Simulation summary

[r2SCAN] Ir in Fm-3m, cleavage through a sheet of interstitial H in the (100) plane, 13.54 H per nm² or 1 per primitive cell of the plane, neutral cell, cut between atomic planes 1.92 Å apart (remark: not checked against measurements): change in the rigid work of separation per H atom (from the pure crystal's) = -1.97 eV, peak traction (in rigid separation) = 21.6 GPa, relative change in the peak traction (from the pure crystal's) = -55.4 %